Sr2K3TlO4 (space group Cm) by HSE06+D3(BJ) (remark: doubtful: it includes the strain energy of another functional's geometry) -> energy of mixing from SrTl2O2 and SrK2O2 in the R-3m structure -102.4 meV/atom
SrKTlO2 (space group C2/m) by HSE06+D3(BJ) (remark: doubtful: it includes the strain energy of another functional's geometry) -> energy of mixing from SrTl2O2 and SrK2O2 in the R-3m structure -160.8 meV/atom